Computed values

| Formula | Functional | Result |
|---|---|---|
| CdI2/GeSe van der Waals heterostructure | HSE06 with r²SCAN's spin-orbit shift | calculated bandgap of GeSe 1.82 eV; calculated bandgap of CdI2 3.12 eV |
| PbFI on HfSSe | HSE06 with r²SCAN's spin-orbit shift | calculated bandgap of HfSSe 1.41 eV; calculated bandgap of PbFI 2.77 eV |
| InOBr/antimonene van der Waals heterostructure | HSE06 with r²SCAN's spin-orbit shift | calculated bandgap of antimonene 1.47 eV; calculated bandgap of InOBr 3.65 eV |
| PtTeS/PtS2 van der Waals heterostructure | HSE06 with r²SCAN's spin-orbit shift | calculated bandgap of PtS2 2.62 eV; calculated bandgap of PtTeS 1.23 eV |
| MgCl2/MoSTe van der Waals heterostructure | HSE06 with r²SCAN's spin-orbit shift | calculated bandgap of MoSTe 1.49 eV; calculated bandgap of MgCl2 7.44 eV |
| MoTeS/GaSe van der Waals heterostructure | HSE06 with r²SCAN's spin-orbit shift | calculated bandgap of GaSe 2.98 eV; calculated bandgap of MoTeS 1.49 eV |
| MoS2 on MoTeS | HSE06 with r²SCAN's spin-orbit shift | calculated bandgap of MoTeS 1.49 eV; calculated bandgap of MoS2 2.07 eV |
| MoxW1−xTe2 (x = 0.25)/WSe2 van der Waals heterostructure | HSE06 with r²SCAN's spin-orbit shift | calculated bandgap of WSe2 1.72 eV; calculated bandgap of Mo0.25W0.75Te2 1.22 eV |
| PtSTe on GaSe | HSE06 with r²SCAN's spin-orbit shift | calculated bandgap of GaSe 2.98 eV; calculated bandgap of PtSTe 1.23 eV |
| MoTe2/WTeSe van der Waals heterostructure | HSE06 with r²SCAN's spin-orbit shift | calculated bandgap of WTeSe 1.49 eV; calculated bandgap of MoTe2 1.37 eV |
| SnSe2 on ZrSSe | HSE06 with r²SCAN's spin-orbit shift | calculated bandgap of ZrSSe 1.38 eV; calculated bandgap of SnSe2 1.45 eV |
| BN/PdS2 van der Waals heterostructure | HSE06 with r²SCAN's spin-orbit shift | calculated bandgap of PdS2 2.21 eV; calculated bandgap of BN 5.65 eV |
| ZnPS3 on phosphorene | HSE06 with r²SCAN's spin-orbit shift | calculated bandgap of phosphorene 1.55 eV; calculated bandgap of ZnPS3 3.43 eV |
| PtTe2/WSe2 van der Waals heterostructure | HSE06 with r²SCAN's spin-orbit shift | calculated bandgap of WSe2 1.72 eV; calculated bandgap of PtTe2 0.646 eV |
| SrFI/PtSSe van der Waals heterostructure | HSE06 with r²SCAN's spin-orbit shift | calculated bandgap of PtSSe 2.11 eV; calculated bandgap of SrFI 5.42 eV |
| GaSe/SbI3 van der Waals heterostructure | HSE06 with r²SCAN's spin-orbit shift | calculated bandgap of SbI3 2.42 eV; calculated bandgap of GaSe 2.98 eV |